Computed values

Compound & Symmetry & Case & Functional & Remark & Result \\
\hline
τ-phase U2Co21B6 & - & dilute B-site O (OB) & r²SCAN & - & solution energy at the solubility limit 5.55 eV; misfit volume ΔV 3.3 Å³ per solute atom; impurity magnetic moment 0.1 μ_B \\
orthorhombic CaPdIn & Pnma & isolated Mn solute atom & r²SCAN & it replaces In & solution energy at the solubility limit 0.30 eV; misfit volume ΔV -4.1 Å³ per solute atom; impurity magnetic moment 4.3 μ_B \\
anti-CdI2-type Ti2O & P-3m1 & isolated Al solute atom & r²SCAN & it replaces Ti & solution energy at the solubility limit 1.35 eV; misfit volume ΔV -1.6 Å³ per solute atom \\
alpha-Ta2C & P-3m1 & dilute Ta-site Ba (BaTa) & r²SCAN & - & solution energy at the solubility limit 6.96 eV; misfit volume ΔV 9.3 Å³ per solute atom \\
HfTi3N4 & Pm-3m & dilute O solute on N's site & r²SCAN & - & solution energy at the solubility limit 0.45 eV; misfit volume ΔV 1.6 Å³ per solute atom \\
tetragonal perovskite SrRuO3 & I4/mcm & isolated Y solute atom & r²SCAN & it replaces Ru & solution energy at the solubility limit 0.58 eV; misfit volume ΔV 14.9 Å³ per solute atom \\
tetragonal MnPt & P4/mmm & isolated S solute atom & r²SCAN & it replaces Pt & solution energy at the solubility limit 2.89 eV; misfit volume ΔV 4.5 Å³ per solute atom \\
rhombohedral PtTe & R-3m & isolated In solute atom & r²SCAN+rVV10 & it replaces Te & solution energy at the solubility limit 1.19 eV; misfit volume ΔV -1.3 Å³ per solute atom \\
Nb3B4 & Immm & dilute Cu solute & r²SCAN & it replaces B & solution energy at the solubility limit 1.33 eV; misfit volume ΔV 7.5 Å³ per solute atom \\
fluorite-type CoSi2 & Fm-3m & dilute P solute & r²SCAN & it replaces Si & solution energy at the solubility limit 0.18 eV; misfit volume ΔV -1.1 Å³ per solute atom \\
tetragonal SrNiGe3 & I4mm & dilute Ge-site B (BGe) & r²SCAN & - & solution energy at the solubility limit 2.07 eV; misfit volume ΔV -13.1 Å³ per solute atom \\
delta-TaN & Fm-3m & dilute Mg solute on Ta's site & r²SCAN & - & solution energy at the solubility limit -1.10 eV; misfit volume ΔV -3.6 Å³ per solute atom \\